Computed values

## α-quartz SiO2 in P3221, interstitial O next to interstitial O, in its lowest form at each charge
HSE06 hybrid DFT results
remark: the supercell may bias an open shell's anisotropy; not checked against measurements
change in formation energy at a hydrostatic volume change of -1.5% (charge -1, Fermi level at the valence band top): 131 meV
change in formation energy at a hydrostatic volume change of +1.5% (charge -1, Fermi level at the valence band top): -126 meV
change in formation energy at -2% biaxial strain in the (001) plane (charge -1, Fermi level at the valence band top): 359 meV
change in formation energy at +2% biaxial strain in the (001) plane (charge -1, Fermi level at the valence band top): -336 meV
change in formation energy at -1% strain under uniaxial stress along [100] in the most favourable orientation (charge -1, Fermi level at the valence band top): 64 meV
change in formation energy at +1% strain under uniaxial stress along [100] in the most favourable orientation (charge -1, Fermi level at the valence band top): -120 meV